Calculated properties

Within PBE+U, triclinic Rb2NiZn3F10 [P-1] is found to have a magnetic moment of 0.1 μ_B/atom.